DFT (PBEsol) run on Ag3AlGa2S6 [P31c], +2.4% uniaxial strain along [11-20] finished: average electron effective mass = 0.34 m_0
MACE-MPA-0 (machine-learned potential) run on TiFeRhGe (titanium iron rhodium germanide) [F-43m, no. 216] finished: Hill shear modulus = 62.61 GPa, E_Hill = 171.2 GPa, C11 = 264.1 GPa, C12 = 189.9 GPa, C44 = 88.90 GPa, isotropic Poisson ratio (VRH) = 0.367
r2SCAN meta-GGA run on Fe₂Co₃PtNi₂ intermetallic [Cmmm, no. 65] (remark: without LO-TO splitting) finished: highest phonon wavenumber at q = 0 (without LO–TO splitting) = 277 cm⁻¹
optB88-vdW run on KTaSe₂ (potassium tantalum selenide) [P6₃/mmc, no. 194] finished: formation enthalpy = -1.0 eV per atom